Formula & Symmetry & Method & Result & experiment \\
\hline
Li1 Rh1 Ru1 Sb1 & P4/nmm, #129 & r2SCAN meta-GGA & formation enthalpy -0.42 eV/atom & - \\
Hf7 O20 Sn3 & P2/c, #13 & r²SCANh & formation enthalpy -3.22 eV/atom & - \\
Ag1 Gd1 S3 Sr1 & C2/m, #12 & r²SCAN+rVV10 & net magnetization 0.00 μB per atom & - \\
Be2 Mn1 Pt1 & Fm3̄m, #225 & r2SCAN meta-GGA & mass density 10.08 g/cm³; energy of cohesion 4.70 eV/atom; density of states at the Fermi level 0.268 per eV per atom & - \\
Cl1 Mn1 S2 Sb1 & Pnma, #62 & r²SCAN+rVV10 & calculated minimum direct band gap 1.93 eV & - \\
B2 Be1 Co5 Mg2 & P4/mbm, #127 & r2SCAN meta-GGA & volume 9.9 Å^3/atom & - \\
Li10Ti3Si2O15 & Cc & r2SCAN meta-GGA & mass density 2.68 g/cm³; energy of cohesion 5.50 eV/atom & - \\
Al(HF2)F2 & P21/c & r2SCAN meta-GGA & net magnetization 0.00 μB per atom & - \\
matteuccite (NaHSO₄·H₂O) & - & r2SCAN meta-GGA & mass density 2.15 g/cm³; ΔE vs. competing phases -1 meV atom⁻¹; energy of cohesion 3.97 eV/atom & density 2.103 g/cm³ (monoclinic, 286.65 K) \\
Li1 Ni1 O2 & I4₁/amd, #141 & r²SCAN+U & mass density 4.88 g/cm³; ΔE vs. competing phases 22 meV atom⁻¹; density of states at the Fermi level 0.05 per eV per atom & Li1 Ni1 O2 (R-3m): density 4.8 g/cm³ \\
As6 Br6 O4 S2 & C2, #5 & r²SCAN+D4 & volume 29.2 Å^3/atom & - \\
Br3 I3 Zr2 & P6̄2m, #189 & HSE06 hybrid DFT & calculated minimum direct band gap 1.16 eV & - \\
ZnMnS2 & P3m1 & r²SCAN+rVV10 & maximum local moment m_max 4.09 Bohr magnetons; saturation magnetisation μ_0M_s 0.00 T; energy of the lowest non-ferromagnetic order relative to the ferromagnetic state -140 meV per magnetic atom & - \\
Ac2 O6 Tc1 V1 & P2₁/c, #14 & r2SCAN meta-GGA & volume 13.0 Å^3/atom & - \\
CaSO₄·2H₂O & C2/c, #15 & r²SCAN+D3 & formation enthalpy -1.75 eV/atom & formation enthalpy -2021.1 kJ/mol for CaSO4(H2O)2, or -1.7456 eV/atom (298.15 K) \\
Al1 B1 Ba1 O4 & P31c, #159 & HSE06 hybrid DFT & calculated electronic band gap 6.18 eV & - \\